DFT results

Compound	Symmetry	Case	Method	Surface energy [J/m2]
scandium titanium antimonide (Sc₄TiSb₅)	#139	(100) facet, 8.1-Å-thick slab	GGA-PBEsol	1.13